{"compound": "ScAlInGaO6", "space_group": "R3", "method": "vdW-DF", "energy of mixing from ScIn2GaO6 and ScAl2GaO6 in the R3 structure [meV/atom]": -2.798}